Computed values

Rh9Y2Sr (space group R-3m, No. 166), (0001) slab / the study of adsorption in BEEF-vdW (on RPBE's structures) / BEEF-vdW ensemble spread of the H* binding energy: 0.14 eV / BEEF-vdW ensemble standard deviation of the CH3 adsorption energy: 0.16 eV / BEEF-vdW ensemble uncertainty in the adsorption energy difference between H and CH3: 0.06 eV